At the HSE06 on r2SCAN geometries level, a Ga atom (bonded to 4 O; 3.99 Å from the defect) at an O vacancy holding one H (charge +1; as H on metal; the missing O was bonded to 1 In, 1 Ga and 1 Zn; nearest metals Ga at 1.8 Å, Zn at 2.1 Å, In at 2.4 Å, Zn at 3.0 Å and Ga at 3.5 Å) in a-InGaZnO₄ (remark: such values missed their lab check; a learned potential made the glass; includes a lasting rearrangement of the glass; the sign means little, as η is near 1) shows a quadrupole coupling C_Q of ⁷¹Ga of -6.4 MHz.

According to LAK on r2SCAN geometries, a Ga atom (bonded to 5 O; to 4 O without the defect; 3.39 Å from the defect) at interstitial H (charge -1; as a hydroxyl; nearest metals Zn at 2.6 Å, Ga at 2.6 Å, Ga at 2.7 Å, In at 3.3 Å and In at 3.3 Å) in amorphous In-Ga-Zn oxide (In:Ga:Zn = 1:3:2) (remark: such values missed their lab check; a learned potential made the glass; metals trap two of the electrons, and in HSE06 such forms are almost never as stable as charge +1) has a quadrupole coupling C_Q of ⁷¹Ga of -30.0 MHz.

At the LAK on r2SCAN geometries level, a Ga atom (bonded to 4 O; to 5 O without the defect; 3.72 Å from the defect) at an O vacancy (charge 0; the missing O was bonded to 2 In and 2 Ga; nearest metals Ga at 1.8 Å, In at 1.8 Å, Ga at 2.2 Å, In at 2.8 Å and Ga at 3.5 Å) in amorphous indium gallium oxide with an atomic In:Ga ratio of 1:2 (remark: such values missed their lab check; a learned potential made the glass; includes a lasting rearrangement of the glass) shows a quadrupole coupling C_Q of ⁷¹Ga of 16.7 MHz.

According to LAK on r2SCAN geometries, a Ga atom (bonded to 5 O; 2.39 Å from the defect) at interstitial H (charge +1; as a hydroxyl; nearest metals Ga at 2.3 Å, Ga at 2.4 Å, Zn at 2.4 Å, Ga at 2.7 Å and Ga at 2.8 Å) in amorphous gallium zinc oxide with an atomic Ga:Zn ratio of 5:1 (remark: such values missed their lab check; a learned potential made the glass) has a quadrupole coupling C_Q of ⁷¹Ga of -21.7 MHz.

According to LAK on r2SCAN geometries, a Ga atom (bonded to 4 O; 2.86 Å from the defect) at an O vacancy holding one H (charge -1; as H on metal; the missing O was bonded to 3 Ga; nearest metals Ga at 1.7 Å, Ga at 1.9 Å, Ga at 2.2 Å, Ga at 2.7 Å and Ga at 3.2 Å) in a-Ga₂O₃ (remark: such values missed their lab check; a learned potential made the glass; metals trap two of the electrons, and in HSE06 such forms are almost never as stable as charge +1) has a quadrupole coupling C_Q of ⁷¹Ga of 27.0 MHz.

At the LAK on r2SCAN geometries level, a Ga atom (bonded to 5 O; 3.85 Å from the defect) at an O vacancy holding one H (charge -1; as H on metal; the missing O was bonded to 1 In and 3 Ga; nearest metals Ga at 1.5 Å, Ga at 2.1 Å, Ga at 2.1 Å, In at 2.3 Å and In at 3.5 Å) in amorphous In-Ga oxide (In:Ga = 1:5) (remark: such values missed their lab check; a learned potential made the glass; metals trap two of the electrons, and in HSE06 such forms are almost never as stable as charge +1; the sign means little, as η is near 1) shows a quadrupole coupling C_Q of ⁷¹Ga of -12.7 MHz.

At the HSE06 on r2SCAN geometries level, a Ga atom (bonded to 4 O at 1.83 to 1.91 Å) in amorphous In-Ga-Zn oxide (In:Ga:Zn = 2:1:2) (defect-free, quenched sample 1) (remark: such values missed their lab check; a learned potential made the glass; the sign means little, as η is near 1) shows a quadrupole coupling C_Q of ⁷¹Ga of -15.3 MHz.

According to HSE06 on r2SCAN geometries, a Ga atom (bonded to 4 O at 1.81 to 1.98 Å) in amorphous multicomponent oxide with In, Ga and Zn cations in a mole ratio of 1:1:4 (defect-free quenched configuration #2) (remark: such values missed their lab check; a learned potential made the glass; the sign means little, as η is near 1) has a quadrupole coupling C_Q of ⁷¹Ga of -24.9 MHz.